DFT results

Calculations on an In atom (neighbours O at 2.02, 2.11, 2.14, 2.24 and 2.26 Å; nearest metal Zn at 3.11 Å; 3.12 Å from the defect) at an O vacancy holding two H (charge +1; as two H on metals; the missing O was bonded to 2 Ga and 2 Zn; nearest metals Ga at 1.8 Å, Zn at 2.1 Å, Ga at 2.7 Å, Zn at 3.0 Å and Zn at 3.6 Å) in underdense amorphous InGaZnO4 of density 5.24 g/cm³ with LAK on r2SCAN geometries (remark: a learned potential made the glass; the structure isn't a minimum in HSE06; the isotropic part lacks core polarization; this form is never the stable one in HSE06) yield an a_iso(¹¹⁵In) of -41.9 MHz, a ¹¹⁵In hyperfine coupling tensor principal component (smallest in magnitude) of -40.7 MHz, a principal value of A(¹¹⁵In) with the second-largest magnitude of -41.7 MHz and a ¹¹⁵In A-tensor principal value (largest by absolute value) of -43.2 MHz.